Calculated properties

OH-terminated m-HfO2(-111) (terminal OH: 2.3 nm⁻², bridging OH: 2.3 nm⁻²), O atom (bonded to C, and to Hf of the surface; one of 2 alike) of intact adsorbed Cr(CO)6, θ = 0.76 nm⁻²
functional: r2SCAN+rVV10
remark: a bond of the surface opens
bond length d(O-C): 1.17 Å
d(O–Hf_surf): 2.58 Å
vertical distance above the highest heavy atom of the adsorbate-free surface: 0.6 Å